Compound  System  Functional  Remark  Result
alpha-Si3N4  H_i  DD-RSH-CAM  a lower state may be missing; this method missed its lab check  maximum stable charge state 1 e; lowest charge state that is stable -1 e
wurtzite AlN with Sc on 50% of the cation sites, with the dopants filling whole columns along c  stress-free, Al24Sc24N48 cell, single domain  PBEsol  uncertain, as one strain is very soft  piezoelectric charge constant d31 -121.8 pm/V; piezoelectric charge constant d15 -0.9 pm/V